First-principles data

compound	space group	theory	result
potassium rhodium osmium oxide (K2RhOs3O12)	R-3m	r2SCAN	O 2p electron count per atom (filled states) 4.8; DOS-weighted average of E − EF over occupied O 2p states -4.36 eV
C18H20CoN4O6	P-1	r2SCAN+rVV10	band gap pressure coefficient -32.0 meV/GPa; calculated ∂Eg/∂(ln V) 0.68 eV; calculated direct-gap volume deformation potential aV 0.95 eV; logarithmic volume derivative of the magnetic moment 0.00; bulk modulus 21.4 GPa
calcium manganese tin bromide (CaMnSnBr6)	P-31c	r2SCAN+U+rVV10	unsigned quadrupole coupling constant (QCC) of Br 131 MHz; highest NQR transition frequency for Br 73.1 MHz
Cu2Ga2SeS3	C2	r2SCAN	C46 -1.0 GPa